Simulation summary

formula & functional & result \\
\hline
SnO (001) deposited on TiS3 (001) & r²SCAN+rVV10 & interfacial work of separation 0.28 J m⁻²; minimum atom–atom distance between film and substrate 3.71 Å; interfacial dipole -0.96 eV \\
Ru (0001) bonded to Pd2Si (11−21) & r²SCAN+rVV10 & interfacial work of separation 4.25 J m⁻²; adhesion work (no more than twice the surface energy of the metal) 4.25 J m⁻²; contact angle 72 deg; metal–substrate distance 1.92 Å \\